Compound	Case	Theory	Remark	Stable charge with the Fermi level at the VBM of bixbyite In2O3 [e]	Stable charge with the Fermi level at the CBM of bixbyite In2O3 [e]
O vacancy near the a-Al<sub>2</sub>O<sub>3</sub>/c-In<sub>2</sub>O<sub>3</sub>(001) (bixbyite) interface	0.1 Å into the a-Al<sub>2</sub>O<sub>3</sub> from interface 1	HSE06	one site in one model; shallow levels aren't counted; a nearby site is lower; a lower state of another sort isn't counted; includes a wider rearrangement of the stack; a lower structure may be missing	2	0.00